Computed values

| Crystal | Symmetry | System | Functional | Transverse speed of sound in a polycrystal [km/s] | Elastic Debye temperature [K] |
|---|---|---|---|---|---|
| cubic CrAu3 | Pm-3m, No. 221 | - | DFT (r2SCAN) | 1.262 | 165.4 |
| orthorhombic MnFeCo3Ni3 | Cccm, No. 66 | - | MEAM (force field) | 3.087 | 459.3 |
| monoclinic YScTl2Se4 | P2/m, No. 10 | - | DFT (r2SCAN) | 2.034 | 222.3 |
| CaNiSi2 | Cmmm | - | DFT-PBEsol | 4.191 | 543.8 |
| rhombohedral TaTi3O8 | R-3, No. 148 | - | DFT (r2SCAN) | 3.763 | 586.1 |
| cubic NbCo2Ag | Pm-3m, No. 221 | - | DFT-PBEsol | 2.396 | 337.6 |
| monoclinic LaSnO2Br | Cm, No. 8 | - | MACE-MPA-0 (machine-learned potential) | 2.018 | 242.1 |
| trigonal BaIrRhO6 | P-31m, No. 162 | - | MACE-MPA-0 (machine-learned potential) | 2.061 | 275.2 |
| Sc3In2N5 | Immm | - | DFT-PBEsol | 4.510 | 655.2 |
| tetragonal MnCo2PtNi4 | P4/mmm, No. 123 | - | DFT (r2SCAN) | 2.619 | 385.7 |
| monoclinic AcLaTl2Te3Se | Cm, No. 8 | Cm ordering, 50% unlike pairs | PET-OMat-S (machine-learned potential) | 1.466 | 143.5 |
| tetragonal Mg3NbIr4 | I4/mmm, No. 139 | - | PET-OMat-S (machine-learned potential) | 2.584 | 344.4 |